First-principles data

crystal	theory	remark	result
Au(110)/RuIn3(101) stack	r²SCAN+rVV10 with HSE06 band edges	this method failed a lab check: a barrier's change between two metals on one substrate	n-type SBH 0.357 eV; p-type SBH 0.202 eV
Cmcm KCuO2(010) on R3m MoS2(0001), fit 2	r²SCAN+rVV10	-	interface separation energy 0.216 J m⁻²; smallest cross-interface atomic separation 3.34 Å; potential step due to the interface dipole -1.59 eV